{"formula": "HfIrIn5", "sg": "P4/mmm, #123", "xc": "PBEsol", "mean atomic volume [Å^3/atom]": 21.3}
{"formula": "CuCrSnSe4", "sg": "Imma, #74", "xc": "r2SCAN", "mean atomic volume [Å^3/atom]": 22.1}